Calculated properties

crystal	space group	system	theory	result
orthorhombic Pt2Pd4GeSi2	Amm2	+0.8% axial strain in the [001] direction	SevenNet-l3i5 (machine-learned potential)	elastic strain energy 0.210 meV per atom; uniaxial tensile stress (negative in compression) 0.558 GPa
rhombohedral Ti3Mo3Co7	R3m	-	DFT (r2SCAN)	heat of formation -0.04 eV/atom